We ran MS1 on InSc3S6 (space group R3) and found that its ΔE_f is -1.67 eV atom⁻¹.
We ran PET-OMat-S (machine-learned potential) on Pd2Nb3 (space group I4/mmm) and found that its ΔE_f is -0.23 eV atom⁻¹.
When MgMoRu2 (space group P4/mmm) is calculated with PBEsol, the ΔE_f is -0.02 eV atom⁻¹.
We ran SCAN on Al2Ru3TaTi4 (space group P4mm) (remark: doubtful: it includes the strain energy of another functional's geometry) and found that its ΔE_f is -0.56 eV atom⁻¹.